Simulation summary

When AmCmO3 in P3m1 is calculated with DFT (r2SCAN), the cell volume per atom is 14.9 Å^3/atom.
When intermetallic W2Fe3Co in P63/mmc is calculated with DFT (PBEsol), the cell volume per atom is 11.8 Å^3/atom.